Simulation summary

At the HSE06-D3(BJ) on r²SCAN+rVV10 geometries level, one He atom on a free-standing trigonal-prismatic (1H) MoS₂ monolayer with one upper-plane S atom exchanged for O (remark: r2SCAN+rVV10 missed its lab check on the few such cases measured) shows an adsorption energy in the physisorption well on the upper side, negative if bound of -0.031 eV. According to r²SCAN+rVV10//rev-vdW-DF2, the reaction Ir(EtCp)(CO)2* → Ir(cyclo[C(CHCH3)CHCHCHCH])(CO)2* + H* on Ir(111) precovered with 5.6 CO per nm² (simulation cell of 1.61 nm² in the surface plane) (remark: the same calculation in rev-vdW-DF2 missed its lab check on clean surfaces' barriers; any barrier to entering the layer is left out) has an E_TS relative to the gas-phase reactant of -2.53 eV. According to harmonic transition-state theory on r²SCAN+rVV10//rev-vdW-DF2, the dissociation of adsorbed CoH(PF₃)₄ into adsorbed CoH(PF₃)₃ and PF₃ on the Co/Si-terminated CoSi(100) surface bearing 5.1 CH₃ per nm² (simulation cell of 1.56 nm² in the surface plane) (remark: the same calculation in rev-vdW-DF2 missed its lab check on clean surfaces' barriers; it may split as it lands; only an estimate, as no saddle converged; the slab's lower magnetic state isn't used; may be too fast, as any rise to the separated fragments isn't counted) has a log10 of the forward rate constant in s⁻¹ at 200 °C of -5.0, a log10 of the forward rate constant in s⁻¹ at 300 °C of -2.2 and a log10 of the forward rate constant in s⁻¹ at 400 °C of -0.2. According to DD-r²SCAN, Cuᵢ in corundum (Al₂O₃) (net magnetization 2 μB (q = +3), 1 μB (q = +2)) (remark: such values missed their lab check) has a vertical emission energy for radiative capture of an electron by the defect in charge state +3 of 7.05 eV, a vertical photoionization energy for electron emission from charge state +2 of 9.76 eV, a vertical luminescence energy for valence-band hole capture, initial defect charge +2 of 0.39 eV and a vertical photoionisation energy for hole release from charge state +3 of 3.10 eV. At the HSE06 hybrid DFT level, C on O's site next to Sn on Hf's site in monoclinic HfO2 (P21/c) (charge -1, spin 1/2, on the O site with 4 Hf at a mean 2.20 Å, about C1 symmetry, nucleus: Sn with 5 O at 2.05 to 2.34 Å and 1 C at 2.06 Å, part of the defect, 2.06 Å from the atom with the most spin) (remark: this charge is never the stable one) shows a ∫(ρ↑ − ρ↓) dV over the atom's Voronoi cell of -0.006 electrons, a N_s↑ − N_s↓ in the atom's PAW sphere of -0.013 electrons, an atomic p spin population ρ_p (PAW sphere) of -0.005 electrons, a d-projected spin magnetization within the atom's PAW sphere of 0.006 electrons and a f-electron spin density integrated over the atomic PAW sphere of 0.004 electrons. At the DFT (PBEsol) level, diffusive transport of phosphorus along the Σ3[11̄0](111) symmetric tilt GB in molybdenum (bcc) (remark: the same calculation in r2SCAN missed its lab check) shows an energy penalty for substitutional occupancy by P relative to its most stable state there of 0.00 eV and a relative energy of the P interstitial or interstitialcy, referenced to the most stable P state there of 0.01 eV. At the HSE06 ΔSCF on HSE06+D3(BJ) geometries level, an O atom (bonded to 3 Hf at 2.11 to 2.18 Å; 2.3 Å from the defect's centre; 6.3 Å into the amorphous HfO2 from the other interface) at an O vacancy (charge +2; 6.2 Å into the amorphous HfO2 from the interface) in a stack of amorphous HfO2 on monolayer WS2 (remark: atoms' shifts narrowly missed their lab check; one small model of the interface; includes a wider rearrangement of the stack) shows an E_B(O 1s, with defect) − E_B(O 1s, same atom without defect) of -0.38 eV. At the HSE06 at r²SCAN's lattice level, the Si_Ga–Li_Ga center in β-Ga₂O₃ (charge -1, at a 4-fold site of Ga and a 6-fold site of Ga, C1 symmetry, local vibrational mode: the 2nd highest of 4, mainly a stretch of O-Si) (remark: its lab check passed, but had no case like this) shows an ω_harm of 880 cm-1.